Formula & Symmetry & System & Theory & Remark & Result \\
\hline
BaTiO3 & Amm2 & Cl on O's site, site 4e at 0.5 0.24 0.27 & DD-RSH-CAM & further charges may be stable; By its imaginary polar vibration the perfect crystal would distort at 0 K, and these numbers are for the undistorted form & transition level below conduction band (+1/0) 1.20 eV \\
BaNdGaO4 & P212121 & vanadium-for-gallium substitution & r2SCAN with HSE06 band edges & 4f levels left out & transition level below conduction band (-2/-3) 0.72 eV; transition level below conduction band (-3/-4) 0.02 eV \\
SrTiSiO5 & C2/c & Nb on Ti's site & r2SCAN with HSE06 band edges & further charges may be stable & transition level below conduction band (+1/0) 0.77 eV \\
pyrochlore LHO & - & point defect Hf_i & r2SCAN with HSE06 band edges & further charges may be stable & transition level below conduction band (+2/-2) 1.36 eV \\